Computed values

formula; system; functional; remark; IR intensity per cell from the dynamic dipole normal to the surface [km/mol]
Si(100)-(2×1) with coadsorbed OH and H (one pair per dimer, all OH along one edge of the dimer row); "band of the C-H stretch of CH2 bonded to C and N (the lower in wavenumber of 2 such; one mode per cell) at the reacting site after the step O-H* + Hf(NEtMe)4 → O-Hf(NEtMe)3* + HNEtMe, 1.2 nm² cell"; rev-vdW-DF2; "not checked against measurements; the product may have lower forms"; 8.0